Simulation summary

At the GAM level, a neutral vacant calcium site (Va(Ca)) in Ca2Al2Se5 in P-3m1, #164 (36-atom cell, from the pure elements) (remark: doubtful: it includes the strain energy of another functional's geometry) shows an E_form of 4.47 eV.